Computed values

| Crystal | Symmetry | System | Theory | Remark | Result |
|---|---|---|---|---|---|
| LiNbTe2 | P63/mmc | - | r²SCAN | - | density 6.42 g/cm³; ΔE vs. competing phases 23 meV per atom; cohesive energy 3.91 eV per atom |
| Pt4NdB | P6/mmm, no. 191 | - | r²SCAN+rVV10 | 4f moments left out | total magnetic moment per atom 0.00 μB/atom |
| NbH | Fm-3m, no. 225 | - | GGA-PBE | - | total magnetic moment per atom 0.00 μB/atom |
| ScMgRu2 | Fm-3m | - | PBEsol with the coupling to phonons | - | electronic heat capacity coefficient γ_el 13.26 mJ/(mol K²) |
| m-ZrLi2O3 | - | - | r²SCAN+rVV10 | - | hole effective mass in the heaviest direction 2.95 mₑ; splitting between the top two valence bands at the VBM 0.12 eV; minimum interband spacing to the next-higher band over near-edge electron states 1.14 eV; minimum splitting between the top two valence bands near the VBM 0.06 eV; absolute CBM offset between spin channels 0.00 eV; absolute VBM offset between spin channels 0.00 eV |
| LaSr2P2H | P-3m1, no. 164 | temperature: 300 | self-consistent phonons (a learned potential corrected by r²SCAN, on DFT's structure as the potential relaxed it when warm) | - | lowest static phonon frequency in the supercell at 300 K (SCPH, r2SCAN-corrected potential) 27 cm^-1; static frequency of the softest cell-doubling mode at 300 K (SCPH, r2SCAN-corrected potential) 27 cm^-1; static frequency of the lowest Γ-point optical phonon at 300 K from SCPH with an r2SCAN-corrected potential 73 cm^-1; anharmonicity measure σ at 300 K from SCPH with an r2SCAN-corrected potential 0.24; SCPH atomic volume at 300 K using an r2SCAN-corrected potential 27.60 A^3/atom; vibrational free energy F_vib at T = 300 K (SCPH, r²SCAN-corrected ML potential) -14.0 meV per atom |
| HfBa3S5 | I4/mcm, no. 140 | - | r²SCAN+rVV10 | - | E_f -2.28 eV per atom |
| K5Ba5Cu12Te20 | P4mm | - | r²SCAN | - | E_f -0.77 eV per atom |